Simulation summary

HSE06 hybrid DFT gives yttrium at the gold position (Y_{Au}) in fluorite-type AuIn₂ (sublattice concentration 1/8) (remark: doubtful) a density of states within about 0.4 eV of the Fermi level of 0.307 states/eV per atom.
r2SCAN meta-GGA gives a freestanding sheet of monoclinic Cr₃CoTe₈ (#12) (number of layers: 1) a density of states within about 0.2 eV of the Fermi level of 0.493 states/eV per atom, a spin polarisation near the Fermi level of 16.32 % and a largest spin moment on one atom of 3.006 μB.